Calculated properties

1. YAgP2S6 (space group P-31c): r2SCAN+rVV10 effective hole mass parallel to the ab plane 2.5 m_e, hole effective mass along the c axis 3.2 m_e
2. orthorhombic tantalum niobium germanide (TaNbGe) (space group Pnma): r²SCAN unsigned quadrupole coupling constant (QCC) of Nb 26.8 MHz, highest nuclear quadrupole resonance frequency of niobium 4.21 MHz, principal component of the electric field gradient at the germanium site -4.44 ×10²¹ V/m², EFG asymmetry parameter η at the Ge site 0.82, unsigned quadrupole coupling constant (QCC) of Ge 21.1 MHz, highest nuclear quadrupole resonance frequency of germanium 3.31 MHz
3. hexagonal lutetium nickel arsenide (Lu2Ni12As7) (space group P-6): r²SCAN bulk resistivity times mean free path along the axis where the product is largest 51.9 ×10⁻¹⁶ Ω m²
4. Heusler Fe2TiGa: r²SCAN interband ε2 at 3 eV 19, interband ε2 at 5 eV 9.7
5. Fe2Pd8Zn (space group C2/m): r²SCAN elastic constant C11 268 GPa, elastic constant C12 151 GPa, elastic constant C13 114 GPa, elastic constant C22 210 GPa, elastic constant C23 151 GPa, elastic constant C33 252 GPa
6. rhombohedral Rb2Cd(SeO3)2 (space group R-3m): r²SCAN m*_DOS (electrons) 0.78 m_e, CB effective density of states at 300 K 1.7e+19 per cm³, energy separation to the next conduction band 0.65 eV, hole effective mass mp* 12 m_e, mh* (DOS) 19 m_e, Nv at 300 K 2.1e+21 per cm³
7. K2Zn2Mo3O12 (space group P21/c): r²SCAN m*_DOS (electrons) 8.2 m_e, CB effective density of states at 300 K 5.9e+20 per cm³, energy separation to the next conduction band 0.00 eV, hole effective mass mp* 45 m_e, mh* (DOS) 19 m_e, Nv at 300 K 2.2e+21 per cm³
8. C6H10Cl6N4Sn (space group P21/c): r2SCAN+rVV10 shifted to the HSE06 gap energy at which direct absorption first reaches 1 per micrometre 4.41 eV, calculated blueshift of the absorption onset from the bandgap 0.53 eV, energy at which direct absorption first reaches 10 per micrometre 4.77 eV, direct contribution to the absorption coefficient at 589 nm 0.00 per μm, ideal solar conversion efficiency of a 0.5 micron thick PV cell without phonon-assisted absorption 0.0 %